DFT results

Within BLYP, Cd2 Pb2 Se1 Te3 (space group Amm2) is found to have a hole conductivity effective mass (directional harmonic mean) of 0.603 m_e.
Au2 Cl8 Cs1 K1 (space group C2) ([010]–[001] shear strain: +4.5%) was studied in PBEsol (remark: doubtful), where its hole conductivity effective mass (directional harmonic mean) equals 6.109 m_e.
Within PBEsol, Be1 Se4 Zn3 (space group P4̄3m) (ε = +3% along [001], all other strain components zero) is found to have a hole conductivity effective mass (directional harmonic mean) of 0.300 m_e, an energy relative to the unstrained structure of 5.327 meV/atom and a stress along the uniaxial loading direction (positive for tension) of 2.836 GPa.
Within PBEsol, I3 Pb1 Tl1 (space group Cmcm) ((001)-plane biaxial strain: +3.6%, cell clamped out of plane) is found to have a hole conductivity effective mass (directional harmonic mean) of 0.770 m_e, an energy relative to the unstrained structure of 12.65 meV/atom and an average in-plane normal stress (+ tensile, − compressive) of 1.282 GPa.
ZnAl2S4 (space group P-3m1) was studied in r2SCAN+D3(BJ), where its hole conductivity effective mass (directional harmonic mean) equals 0.556 m_e.
RuFeP4 (space group P2/m) (+2% biaxial strain in the (001) plane) was studied in r2SCAN+rVV10 (remark: doubtful), where its hole conductivity effective mass (directional harmonic mean) equals 0.706 m_e.
Li2 Na1 P2 Y1 (space group P3̄m1) was studied in PBEsol, where its hole conductivity effective mass (directional harmonic mean) equals 0.297 m_e, its Voigt–Reuss–Hill shear modulus equals 46.97 GPa, its Hill Young's modulus EH equals 106.3 GPa, its c11 equals 139.0 GPa and its c12 equals 26.31 GPa.
Au2 Ge1 Se3 (space group Cmc2₁) (under biaxial strain of -0.75% in the (100) plane) was studied in rev-vdW-DF2, where its hole conductivity effective mass (directional harmonic mean) equals 0.768 m_e, its energy relative to the unstrained structure equals 0.397 meV/atom and its average in-plane normal stress (+ tensile, − compressive) equals -0.304 GPa.
C2 Hg1 N2 Se2 (space group P2₁/c) was studied in rVV10 (remark: doubtful), where its hole conductivity effective mass (directional harmonic mean) equals 1.249 m_e.
Within PBEsol, Cd1 Pb1 S1 Se1 (space group Cm) (with the lattice vectors of PbHgSSe) is found to have a hole conductivity effective mass (directional harmonic mean) of 0.313 m_e.
Na2CdBr4 (space group Cmmm) (-2.25% uniaxial strain along [001]) was studied in PBEsol (remark: doubtful), where its hole conductivity effective mass (directional harmonic mean) equals 1.478 m_e.
Cu7 O4 Tl1 (space group C2/m) was studied in PBEsol, where its hole conductivity effective mass (directional harmonic mean) equals 0.345 m_e.
Within HLE17, C2 O6 P2 S2 (space group C2/c) (external pressure of 6 GPa) (remark: doubtful) is found to have a hole conductivity effective mass (directional harmonic mean) of 1.159 m_e.
Within LDA, C1 Cd1 N2 (space group P6₃/mmc) (remark: doubtful) is found to have a hole conductivity effective mass (directional harmonic mean) of 1.265 m_e.
N10 Ta3 V3 (space group Amm2) (under biaxial strain of -0.5% in the (001) plane) was studied in r²SCAN, where its hole conductivity effective mass (directional harmonic mean) equals 0.433 m_e, its energy relative to the unstrained structure equals 0.779 meV/atom and its average in-plane normal stress (+ tensile, − compressive) equals -1.839 GPa.
Within PBEsol, Al1 As2 In2 P1 (space group P3m1) (external pressure of 3 GPa) is found to have a hole conductivity effective mass (directional harmonic mean) of 0.135 m_e.